[r²SCAN+rVV10] SbPS4 in P21/m: convex hull distance ΔE_hull = 78 meV atom⁻¹, energy of cohesion = 3.35 eV atom⁻¹, crystallographic density D_x = 3.12 g/cm3, E_form (SOC) = -0.235 eV atom⁻¹